Simulation summary

[PBEsol] FeCo3Ni3Ge (P4mm): energy of formation = -0.12 eV per atom
[PBEsol] ZrMoO5 (I4mm): energy of formation = -2.45 eV per atom